Computed values

| Formula | Symmetry | Method | Reflectance at 450 nm [%] | Reflectance at 550 nm [%] | Reflectance at 633 nm [%] | Reflectance at 650 nm [%] |
|---|---|---|---|---|---|---|
| MgFeAs | P4/nmm | DFT-r2SCAN | 39 | 44 | 45 | 45 |